First-principles data

Within r2SCAN meta-GGA, KNaPuF6 (space group P-31c) is found to have a total magnetic moment per atom of 0.44 μB per atom.